{"compound": "CaPb2I6", "space_group": "I-4m2, #119", "system": "(001) face", "method": "rev-vdW-DF2", "specific surface energy [J m-2]": 0.1}